According to HSE06-D3(BJ)//r2SCAN+rVV10 with a CCSD(T) cluster correction, the etch step (*N)3Si(NH2) + HF(g) + HF(g) → (*N)2SiF(NH2) + *NH + HF(g) (HF breaking the Si-N back bond, with a second HF as the proton's relay) on (10$\bar{1}$0) surface of β-Si$_{3}$N$_{4}$ terminated by NH$_{2}$ (4.5 nm⁻²) and NH (4.5 nm⁻²) (1.32 nm² supercell) (remark: not checked against measurements) has a reaction energy (from the separated reactants to the separated products) of -0.32 eV and a reaction energy (from the separated reactants to the adsorbed products, before desorption) of -1.20 eV.

According to r2SCAN+rVV10, the reaction O(surface) + Cl2(g) → 2 Cl(surface) + 1/2 O2(g) on initially bare amorphous InGaZnO4, after replacing 7.7 O per nm² by 2 Cl each (1.16 nm² cell) (remark: not checked against measurements; a rebuilt layer, which a real surface needn't reach; one patch of a glass that a learned potential made) has a mean reaction energy (from zero up to this coverage) of -1.27 eV.

According to ωB97M-V//ωB97X-D3(BJ), the gas-phase dissociative electron attachment e⁻ + ZnCl(acac) → Zn(acac) + Cl⁻ (acac: acetylacetonato) (remark: not checked against measurements) has a thermochemical threshold energy at 0 K of 1.04 eV.

According to BEEF-vdW on rev-vdW-DF2 geometries, an ordered monolayer of the sulfonic acid C18H38O3S (R-SO3H → RSO3* + ½ H2, R = octadecyl) on bare Co(0001) surface (1-molecule cell, 4.76 molecules/nm²) (remark: not checked against measurements) has a reaction energy per molecule (from the uncoated surface and the gas, negative if favourable) of -1.92 eV and a work function of the uncoated surface of 5.13 eV.

At the ωB97X-D3(BJ) level, the transition state for the gas-phase ligand-exchange reaction Pt(CH$_{3}$)$_{2}$(CO)$_{2}$ + BH$_{3}$ → PtH(CH$_{3}$)(CO)$_{2}$ + BH$_{2}$CH$_{3}$ (along the singlet reaction coordinate) shows a Pt-C distance (breaking bond) of 2.18 Å, a Pt-C Mayer bond order (breaking bond) of 0.69, a B-H distance (breaking bond) of 1.23 Å, a B-H Mayer bond order (breaking bond) of 0.89, a Pt-H distance (forming bond) of 2.17 Å and a Pt-H Mayer bond order (forming bond) of 0.04.

According to transition-state theory on r2SCAN+rVV10, the reaction C3H9OSi* + H* → C3H10OSi at a full inhibitor layer of (dimethylamino)trimethylsilane (bound by SiMe3(NMe2) + H* → SiC3H9* + C2H7N; 2.5 per nm²) on a-HfO$_{2}$ (6.7 OH/nm²) (1.19 nm² surface unit cell) (remark: this method missed its lab check on layers' densities and losses; one patch of a glass that a learned potential made) has a Arrhenius activation energy of the forward reaction (250 °C) of 0.71 eV, a log10 of the prefactor of the forward reaction in s⁻¹ (250 °C) of 12.4, a log10 of the rate constant of the forward reaction in s⁻¹ (250 °C) of 5.6, a Arrhenius activation energy of desorption of the gaseous product (250 °C) of 1.41 eV, a log10 of the prefactor of desorption of the gaseous product in s⁻¹ (250 °C) of 18.4 and a log10 of the rate constant of desorption of the gaseous product in s⁻¹ (250 °C) of 4.9.

At the r2SCAN+rVV10 level, the band of the rock of CH3 bonded to N (mixed with the rock of CH3 bonded to C; rock of CH2 bonded to C and N; the higher in wavenumber of 2 such; 3 modes per cell) at the reacting site after the step Hf(NEtMe)4 → Hf(NEtMe)3* + NEtMe* on clean Si(100)-p(2×2) with buckled dimers (1.2 nm² supercell) (remark: not checked against measurements; this method's intensities are noisy on Si and Ge, and weak ones by twofold or more; the product may have lower forms) shows an infrared intensity (per cell, field normal to the surface) of 5.7 km/mol.

At the RPBE//rev-vdW-DF2 level, the reaction 3 [Al(N(CH3)2)3]2(g) + Ru(tmm)(CO)3(g) → RuAl6(s) + 53/6 HN(CH3)2(g) + 55/6 CH3NCH2(g) + 4/3 CH3CCH(g) + 3 CO(g) + 1/2 H2(g) (tmm: trimethylenemethane) (remark: this method missed its lab check, putting depositions too far uphill) shows an electronic reaction energy of 15.36 eV, a reaction free energy with each gas at 1 bar (200 °C) of -1.16 eV, a reaction free energy with each gas at 1 bar (300 °C) of -4.30 eV and a reaction free energy with each gas at 1 bar (400 °C) of -7.42 eV.

According to B3LYP-D4/C-PCM, the aqueous cleavage of the Si-Br bond of SiH3-Br by OH⁻ (3 further explicit waters, etchant at 1 mol/L, direct path with no adduct) (remark: this method missed its lab check; rough, as its top isn't a saddle) has a Gibbs energy rise at 25 °C (between the two points that set ωB97M-V's barrier) of 34.3 kJ/mol.

According to PBE0-D3(BJ)/SMD//B3LYP-D4, HF$_{2}$⁻ attack on an Al(OH)F(H$_{2}$O)-OAl(OH)$_{2}$(H$_{2}$O) cluster representing Al$_{2}$O$_{3}$ with Al–O bond rupture in aqueous medium (3 extra explicit H2O, [etchant] = 1 M, incoming ligand coordinates to the metal first) (remark: this method missed its lab check; the change with temperature is unreliable; the metal has fewer neighbors than in many solids, so may react far more easily than its film; the metal may hold too few waters; ωB97M-V's barriers on metals are below measured ones; forms with a further bridge, which can be much lower, were left out) has a log10 of the Eyring rate per bond in s⁻¹ (80 °C, 1 mol/L of etchant) of 7.5.

According to rev-vdW-DF2, the CoSi(100) slab with one N atom substituted at the Si site 4.4 Å below its Co/Si-terminated surface (remark: this method missed its lab check on pure metals; the clean slab may be magnetic) has a substitution energy (N taken from gaseous NH3 minus 3/2 H2, Si returned to solid Si) of 4.27 eV.

At the r2SCAN with spin–orbit coupling + Boltzmann transport with a constant mean free path level, InTe (Fm-3m) (r2SCAN structure) (remark: the same calculation in r2SCAN missed its lab check; without dispersion, so weakly bound layers or chains may lie too far apart) shows an apparent carrier density from the size of the mean Hall coefficient at 295 K of 1.70 ×10²² cm⁻³ and a Hall mobility at 295 K per nm of mean free path of 3.00 cm²/(V s).

According to ωB97M-V//PBE0-D3(BJ), the gas-phase reaction Hdmpd → dmpd + H (Hdmpd: 2,4-dimethyl-1,3-pentadiene, dmpd: 2,4-dimethylpentadienyl) (remark: not checked against measurements) has a reaction enthalpy at 298 K of 350.8 kJ/mol.

According to r2SCAN+rVV10, hexagonal wurtzite ZnO (film orientation (0001), biaxial strain +3%, domain state: single) (remark: not checked against measurements; may be wrong, to judge by measurements) has a piezoelectric constant d33,f of a clamped film (along its normal) of 11.49 pm/V.

At the ωB97M-V//ωB97X-D3(BJ) level, the splitting of Fe(CO)(NO)$_{2}$⁺ in vacuum into neutral Fe(NO)$_{2}$ and the CO cation (remark: not checked against measurements; spin-contaminated) shows a dissociation energy at 0 K of 7.33 eV.

At the scalar-relativistic r2SCAN level, the isolated neutral Si–Si diatomic system (Φ = V/V$_{C}$, with V$_{C}$ the bare-nucleus Coulomb repulsion, lowest electronic state found) (remark: not checked against measurements) shows a screening function (0.9 Å apart) of 0.0242, a screening function (1 Å apart) of 0.0181, a screening function (1.1 Å apart) of 0.0135, a screening function (1.2 Å apart) of 0.00985, a screening function (1.3 Å apart) of 0.00684 and a screening function (1.4 Å apart) of 0.00437.

According to HSE06 hybrid DFT, interstitial Ni (Ni$_{\mathrm{i}}$) in wurtzite cadmium selenide (remark: a lower state may be missing; a charge may not be stable; a further charge may be stable; this method missed its lab check) has a highest stable charge of 2 e.

According to rev-vdW-DF2, HfCp2Me2 adsorbed on Ru(0001), with a full layer of H in fcc hollows (intact molecule, surface coverage 0.99 nm^-2) (remark: not checked against measurements) has an adsorption energy (negative if bound) of -0.60 eV.

According to r2SCAN+rVV10, SiH$_{2}$I$_{2}$ on clean Si$_{0.5}$Ge$_{0.5}$(100)-p(2×2) with buckled dimers (coverage 0.82 per nm², reacted: split into SiH2I (on Ge and Si) and I (on Si), 1 I-Si bond opened) (remark: this method missed its lab check; one random arrangement of the alloy; other products may be lower) has a reactive adsorption energy from the gas (negative if exothermic) of -2.73 eV.

According to HSE06 on r2SCAN geometries, an O atom (bonded to 4 In; 2.78 Å from the defect) at an O vacancy holding one H (charge -1; as H on metal; the missing O was bonded to 3 In and 1 Ga; nearest metals In at 2.2 Å, In at 2.2 Å, Ga at 2.6 Å, In at 2.9 Å and In at 3.0 Å) in amorphous mixed oxide of indium, gallium and zinc in the atomic proportions 4:1:1 (remark: such values missed their lab check; a learned potential made the glass; metals trap two of the electrons, and in HSE06 such forms are almost never as stable as charge +1; includes a lasting rearrangement of the glass) has a quadrupole coupling C_Q of ¹⁷O of 2.75 MHz.

At the HSE06 hybrid DFT level, orthorhombic (oIII, Pca2_1) ZrO$_{2}$ with 6.25% of its oxygen sites left vacant without charge compensation (fully relaxed Zr$_{32}$O$_{60}$ supercell) (remark: not checked against measurements) shows a lattice constant a of 5.260 Å, a lattice constant b of 5.061 Å and a lattice constant c of 5.049 Å.

At the one-shot HSE06 on r2SCAN+rVV10 orbitals and geometries level, a free-standing ZrO$_{2}$ slab (parent phase: monoclinic P21/c, orientation: ($\bar{1}$11), cation layers: 5) (after adsorption of 2 H$_{2}$O per 44 Å² on each of the two surfaces) (remark: not checked against measurements; sensitive to the arrangement of H; the k-mesh can miss a band edge) shows an electron affinity (from the bulk band edge, mean of both faces) of 2.04 eV.

At the PBE0-D3(BJ) level, the gas-phase reaction Pt(hfac)2 → Pt(hfac) + hfac (hfac: hexafluoroacetylacetonato) shows a Pt-O distance to the leaving ligand in the reactant of 1.972 Å, a total Wiberg-Mayer bond order to the leaving ligand of 0.89, a Bader charge on the leaving ligand in the reactant of -0.53 e and an electronic dissociation energy to unrelaxed fragments of 536 kJ/mol.

At the ωB97M-V//PBE0-D3(BJ) level, the gas-phase reaction Cu(NEt2) → Cu(NHEt) + C2H4 (remark: not checked against measurements; the program warned about an electronic state) shows an activation enthalpy at 298 K (one step) of 235.6 kJ/mol, a Gibbs energy of activation at 298 K and 1 bar (one step) of 235 kJ/mol, a Gibbs energy of activation at 500 K and 1 bar (one step) of 235 kJ/mol and a Gibbs energy of activation at 700 K and 1 bar (one step) of 234 kJ/mol.

At the r2SCAN-D4//ωB97X-D3(BJ) level, the gas-phase dissociative ionization e⁻ + CoCp(OH2) → CoCp + H2O⁺ + 2 e⁻ (remark: not checked against measurements) shows a thermochemical threshold energy at 0 K of 13.32 eV.

At the HSE06 (relaxed in HSE06) level, Cl on O's site in amorphous In-Zn oxide (In:Zn = 1:1) (mean over sites, Fermi level at the conduction band minimum, against ½Cl2 and ½O2) (remark: a learned potential made the glass; not checked against measurements; some sites trap no further electrons) shows a formation energy (charge +1) of 1.26 eV.

According to RPBE, the CsCl-type NiAl(110) / 3.4 O atoms per nm² / CsCl-type NiAl(110) junction (listed from the bottom up, close-packed rows parallel) (remark: the same calculation in r2SCAN missed its lab check; an idealized interface) has a work of separation (at the weakest cut) of 2.24 J/m².

At the ωB97X-D3(BJ) level, the protonolysis reaction BCl$_{3}$(g) + CH$_{3}$CH(CH$_{3}$)OH(g) → BCl$_{2}$OCH(CH$_{3}$)$_{2}$(g) + HCl(g) shows a B-O distance (new bond in the first product) of 1.33 Å, a B-O Mayer bond order (new bond in the first product) of 1.49, a Hirshfeld charge on the B in the first product of 0.20 e, a H-Cl distance (new bond in the second product) of 1.28 Å and a H-Cl Mayer bond order (new bond in the second product) of 0.99.

According to r2SCAN meta-GGA, a F atom occupying an O lattice site next to a F atom occupying an O lattice site (F$_{\mathrm{O}}$–F$_{\mathrm{O}}$) in low quartz (silica) (charge state 0) has a Bader charge of Si (one atom 1.2 Å from the defect's centre) of 2.42 e, a Bader charge of O (mean over 2 atoms 2.2 Å from the defect's centre) of -1.61 e, a Bader charge of Si (one atom 3.1 Å from the defect's centre, the lower in value of 2 sorts there) of 2.48 e, a Bader charge of Si (one atom 3.1 Å from the defect's centre, the higher in value of 2 sorts there) of 3.24 e, a Bader charge of O (mean over 3 atoms 3.4 Å from the defect's centre) of -1.61 e and a Bader charge of O (one atom 3.6 Å from the defect's centre) of -1.62 e.

According to r2SCAN ΔSCF on r2SCAN+rVV10 geometries, a surface Ni atom (bonded to 8 Ni; level with the surface's top heavy atom; one of 16 alike) of clean Ni(100) surface (remark: about the mean of a spin-split line) has a core-level Ni 2p3/2 binding-energy shift (relative to the substrate's own line) of -0.60 eV, an initial-state part of the Ni 2p3/2 shift (relative to the substrate's own line) of -0.56 eV and a final-state (screening) part of the Ni 2p3/2 shift (relative to the substrate's own line) of -0.04 eV.

According to r2SCAN ΔSCF on r2SCAN+rVV10 geometries, a C atom (bonded to 3 H and N; one of 3 alike) of intact adsorbed NMe3 on bare C54-TiSi2(001) (coverage 0.64 per nm²) (remark: its lab check passed, but had no case like this; the thin slab distorts; the surface is metastable, as it has a lower form) has a core-level C 1s binding energy (from the Fermi level, calibrated to one measured line) of 286.32 eV.

At the rev-vdW-DF2 level, Al(N(CH$_{3}$)$_{2}$)F$_{2}$/γ-TiAl(110) (Al termination) (remark: this method missed its lab check) shows an adsorption energy (negative if bound) of -2.52 eV and a formation energy (against Al(s), CH4(g), NH3(g), HF(g) and H2(g)) of -3.51 eV.